Calculations on supported Mn_4 cluster on bare β-phase Si3N4(0001) (adsorbed without reacting with the surface) with rev-vdW-DF2 (remark: the same calculation in r2SCAN+rVV10 missed its lab check; an atom lies within the surface; its magnetic state differs between methods; the surface is metastable, as it has a lower form; the flat form isn't level) yield an energy of the heaped or upright form less the flat-lying form of 0.95 eV.
With r2SCAN+rVV10, we obtain for a 5-atom Mg cluster on Mo(110) (unreacted with the surface) (remark: this method missed its lab check) an energy of the heaped or upright form less the flat-lying form of 1.49 eV.